Relaxed structures from a DFT study of these cases:
- the reaction Zr* + CH3SH(g) → Zr(SCH3)* + H* (on O) at a top Zr atom (originally bonded to 6 O) on bare monoclinic ZrO2(-111)
- a top Zr atom (originally bonded to 6 O) carrying 1 SCH3 (the surface has 1 H on its O atoms) on bare monoclinic ZrO2(-111)

They can include metastable forms and reference structures, such as a clean host or a free molecule. Learned potentials proposed many of the starting structures, and made any amorphous part.

A slab (CH4O72SZr36), relaxed in r2SCAN+rVV10 with the first 36 atoms held:
114
Lattice="11.9703 0 0 -4.9808 11.1149 0 0 0 27.5" pbc="T T F"
O 8.003 3.232 6
O 2.352 6.937 6
O -3.298 10.642 6
O 10.682 0.442 6.446
O 5.031 4.147 6.446
O -0.619 7.852 6.446
O 4.436 0.532 6.537
O -1.214 4.237 6.537
O 5.106 7.942 6.537
O 8.232 0.659 6.926
Zr 9.528 2.347 6.899
O 2.582 4.364 6.926
Zr 3.877 6.052 6.899
O -3.069 8.069 6.926
Zr -1.773 9.757 6.899
O 1.8 2.027 7.142
O 8.12 5.732 7.142
O 2.47 9.437 7.142
Zr 3.832 2.599 7.155
Zr -1.819 6.304 7.155
Zr 4.501 10.009 7.155
Zr 6.307 0.128 7.431
Zr 0.589 0.353 7.428
Zr 0.657 3.833 7.431
Zr 6.909 4.058 7.428
Zr 6.976 7.538 7.431
Zr 1.258 7.763 7.428
O 5.876 2.143 7.948
O 0.226 5.848 7.948
O 6.546 9.553 7.948
O -0.562 2.257 8.149
O 5.758 5.962 8.149
O 0.108 9.667 8.149
O 8.593 3.098 8.498
O 2.943 6.803 8.498
O -2.708 10.508 8.498
O 3.774 2.955 9.136
O -1.876 6.649 9.138
O 4.438 10.371 9.141
O 6.699 0.211 9.516
O 1.041 3.916 9.516
O 7.363 7.627 9.508
O 0.247 0.314 9.739
O 6.555 4.005 9.737
O 0.916 7.714 9.737
Zr -0.108 5.768 10.048
Zr 6.204 9.487 10.038
Zr 5.559 2.064 10.059
O 4.258 0.466 10.196
O -1.397 4.174 10.243
O 4.919 7.883 10.196
Zr -0.292 2.306 10.332
Zr 6.046 5.997 10.285
Zr 0.399 9.7 10.29
Zr 8.598 3.587 10.522
Zr 2.969 7.317 10.519
Zr -2.676 11.006 10.488
O 9.736 1.724 10.59
O 4.094 5.424 10.611
O -1.562 9.132 10.592
Zr 2.807 3.839 10.743
Zr -2.854 7.537 10.747
Zr 8.436 0.146 10.791
O 1.787 1.882 11.081
O 8.1 5.59 11.064
O 2.453 9.301 11.084
O 7.301 1.987 11.312
O 1.647 5.681 11.297
O -4 9.402 11.288
O 4.534 2.91 11.657
O -1.069 6.668 11.656
O 5.241 10.363 11.653
O 6.076 6.533 12.295
O 0.41 10.192 12.317
O -0.228 2.756 12.378
O -2.392 11.071 12.634
O 8.937 3.652 12.667
O 3.248 7.332 12.655
O -3.181 7.471 12.834
O 8.084 0.044 12.892
O 2.458 3.74 12.857
Zr 1.498 1.775 13.265
Zr 7.743 5.551 13.354
Zr 2.023 5.749 13.377
Zr 2.121 9.245 13.383
Zr -3.595 9.471 13.37
Zr 7.73 2.083 13.52
O 6.506 3.893 13.498
Zr 4.518 3.302 13.629
Zr -1.121 7.029 13.628
Zr 5.216 10.668 13.625
O 0.906 7.556 13.692
O 0.303 0.159 13.789
O 5.766 1.553 13.917
O 0.101 5.188 13.889
Zr 5.126 7.248 13.897
O 6.464 8.914 13.855
Zr -0.486 10.968 13.918
O 9.8 1.534 14
Zr -1.332 3.604 13.952
O 3.296 1.737 14.35
O 3.903 5.352 14.265
O -2.333 5.534 14.32
O -1.733 9.079 14.262
O 3.995 9.126 14.36
O 6.646 6.347 14.795
O 1.018 10.07 14.814
O 0.392 2.681 14.941
H 0.185 2.024 15.614
S 8.733 2.964 15.84
H 6.857 4.371 16.475
H 8.387 5.236 16.601
C 7.898 4.281 16.777
H 7.955 4.024 17.834

A slab (CH4O72SZr36), relaxed in r2SCAN+rVV10 with the first 36 atoms held:
114
Lattice="11.9703 0 0 -4.9808 11.1149 0 0 0 27.5" pbc="T T F"
O 8.003 3.232 6
O 2.352 6.937 6
O -3.298 10.642 6
O 10.682 0.442 6.446
O 5.031 4.147 6.446
O -0.619 7.852 6.446
O 4.436 0.532 6.537
O -1.214 4.237 6.537
O 5.106 7.942 6.537
O 8.232 0.659 6.926
Zr 9.528 2.347 6.899
O 2.582 4.364 6.926
Zr 3.877 6.052 6.899
O -3.069 8.069 6.926
Zr -1.773 9.757 6.899
O 1.8 2.027 7.142
O 8.12 5.732 7.142
O 2.47 9.437 7.142
Zr 3.832 2.599 7.155
Zr -1.819 6.304 7.155
Zr 4.501 10.009 7.155
Zr 6.307 0.128 7.431
Zr 0.589 0.353 7.428
Zr 0.657 3.833 7.431
Zr 6.909 4.058 7.428
Zr 6.976 7.538 7.431
Zr 1.258 7.763 7.428
O 5.876 2.143 7.948
O 0.226 5.848 7.948
O 6.546 9.553 7.948
O -0.562 2.257 8.149
O 5.758 5.962 8.149
O 0.108 9.667 8.149
O 8.593 3.098 8.498
O 2.943 6.803 8.498
O -2.708 10.508 8.498
O 3.776 2.953 9.135
O -1.874 6.658 9.139
O 4.433 10.365 9.141
O 6.696 0.201 9.518
O 1.042 3.925 9.512
O 7.365 7.627 9.51
O 0.237 0.305 9.741
O 6.56 4.009 9.743
O 0.921 7.719 9.73
Zr -0.112 5.766 10.048
Zr 6.206 9.484 10.04
Zr 5.562 2.064 10.058
O 4.26 0.467 10.221
O -1.401 4.181 10.22
O 4.922 7.875 10.198
Zr -0.28 2.307 10.326
Zr 6.05 5.994 10.291
Zr 0.383 9.7 10.288
Zr 8.607 3.59 10.535
Zr 2.976 7.292 10.491
Zr -2.693 11.025 10.504
O 9.739 1.718 10.589
O 4.093 5.423 10.61
O -1.565 9.137 10.584
Zr 8.444 0.159 10.783
Zr 2.795 3.819 10.751
Zr -2.85 7.542 10.752
O 1.778 1.893 11.067
O 8.11 5.598 11.073
O 2.454 9.285 11.09
O 7.302 1.979 11.302
O 1.647 5.688 11.299
O -4.002 9.397 11.297
O 4.54 2.915 11.654
O -1.05 6.69 11.659
O 5.218 10.335 11.655
O -0.263 2.803 12.338
O 6.084 6.516 12.308
O 0.419 10.145 12.346
O 3.237 7.352 12.641
O -2.353 11.037 12.633
O 8.91 3.653 12.671
O 8.06 0.016 12.893
O 2.471 3.764 12.858
O -3.161 7.473 12.852
Zr 2.208 9.182 13.263
Zr 1.371 1.88 13.396
Zr 7.776 5.52 13.358
Zr 2.027 5.759 13.382
Zr -3.597 9.465 13.381
Zr 7.731 2.081 13.519
O 6.495 3.876 13.541
Zr 4.514 3.291 13.622
Zr -1.111 7.016 13.636
Zr 5.22 10.666 13.626
O 0.275 0.136 13.663
O 0.941 7.61 13.802
Zr -0.599 11.016 13.827
O 5.752 1.488 13.86
O 0.108 5.254 13.868
Zr 5.16 7.22 13.921
O 6.472 8.907 13.908
O 9.782 1.517 13.968
Zr -1.266 3.555 14.025
O 3.3 1.736 14.336
O 3.906 5.371 14.268
O -2.319 5.537 14.344
O -1.709 9.117 14.303
O 3.979 9.104 14.357
O 0.353 2.704 14.84
O 6.672 6.33 14.806
O 1.017 10.083 14.93
H 0.771 9.356 15.511
S 8.67 2.91 15.842
H 6.772 4.329 16.395
H 8.304 5.148 16.684
C 7.783 4.196 16.774
H 7.752 3.89 17.818

A slab (CH4O72SZr36), relaxed in r2SCAN+rVV10 with the first 36 atoms held:
114
Lattice="11.9703 0 0 -4.9808 11.1149 0 0 0 27.5" pbc="T T F"
O 8.003 3.232 6
O 2.352 6.937 6
O -3.298 10.642 6
O 10.682 0.442 6.446
O 5.031 4.147 6.446
O -0.619 7.852 6.446
O 4.436 0.532 6.537
O -1.214 4.237 6.537
O 5.106 7.942 6.537
O 8.232 0.659 6.926
Zr 9.528 2.347 6.899
O 2.582 4.364 6.926
Zr 3.877 6.052 6.899
O -3.069 8.069 6.926
Zr -1.773 9.757 6.899
O 1.8 2.027 7.142
O 8.12 5.732 7.142
O 2.47 9.437 7.142
Zr 3.832 2.599 7.155
Zr -1.819 6.304 7.155
Zr 4.501 10.009 7.155
Zr 6.307 0.128 7.431
Zr 0.589 0.353 7.428
Zr 0.657 3.833 7.431
Zr 6.909 4.058 7.428
Zr 6.976 7.538 7.431
Zr 1.258 7.763 7.428
O 5.876 2.143 7.948
O 0.226 5.848 7.948
O 6.546 9.553 7.948
O -0.562 2.257 8.149
O 5.758 5.962 8.149
O 0.108 9.667 8.149
O 8.593 3.098 8.498
O 2.943 6.803 8.498
O -2.708 10.508 8.498
O 3.78 2.965 9.136
O -1.879 6.652 9.136
O 4.437 10.362 9.142
O 6.7 0.213 9.514
O 1.044 3.924 9.514
O 7.361 7.618 9.512
O 0.244 0.31 9.747
O 6.562 4.012 9.735
O 0.91 7.712 9.732
Zr -0.112 5.765 10.048
Zr 6.208 9.486 10.036
Zr 5.559 2.066 10.057
O 4.256 0.474 10.189
O -1.4 4.172 10.215
O 4.924 7.875 10.215
Zr -0.276 2.305 10.332
Zr 6.032 5.995 10.29
Zr 0.396 9.705 10.285
Zr 8.614 3.566 10.508
Zr 2.959 7.316 10.505
Zr -2.681 11.032 10.515
O 9.742 1.712 10.59
O 4.09 5.429 10.608
O -1.56 9.133 10.597
Zr -2.843 7.555 10.738
Zr 8.433 0.141 10.792
Zr 2.799 3.827 10.753
O 1.791 1.901 11.073
O 8.103 5.579 11.078
O 2.443 9.298 11.075
O 7.306 1.99 11.305
O 1.643 5.688 11.302
O -4.002 9.395 11.286
O 4.555 2.933 11.658
O -1.085 6.655 11.656
O 5.227 10.326 11.659
O -0.241 2.801 12.346
O 6.081 6.486 12.343
O 0.407 10.223 12.304
O 3.269 7.336 12.638
O -2.373 11.049 12.645
O 8.927 3.666 12.662
O -3.196 7.453 12.831
O 8.078 0.045 12.887
O 2.486 3.773 12.87
Zr 7.858 5.465 13.248
Zr 1.415 1.849 13.387
Zr 2.013 5.762 13.38
Zr 2.089 9.282 13.377
Zr -3.595 9.467 13.361
Zr 7.746 2.09 13.52
Zr 4.527 3.301 13.628
O 6.522 3.937 13.577
Zr -1.124 7.033 13.631
O 0.903 7.586 13.626
Zr 5.224 10.664 13.625
O 0.268 0.121 13.68
Zr 5.039 7.269 13.842
O 5.771 1.564 13.866
O 0.108 5.256 13.933
O 6.473 8.86 13.944
Zr -0.516 11.002 13.895
O 9.796 1.517 13.962
Zr -1.217 3.534 14.046
O 3.923 5.425 14.287
O -1.748 9.063 14.27
O 3.986 9.102 14.337
O 3.322 1.757 14.35
O -2.35 5.542 14.351
O 0.382 2.674 14.843
O 0.995 10.089 14.803
O 6.684 6.327 14.915
H 7.183 6.892 15.513
S 8.724 2.881 15.85
H 6.87 4.333 16.46
C 7.88 4.162 16.824
H 8.442 5.094 16.759
H 7.851 3.833 17.862
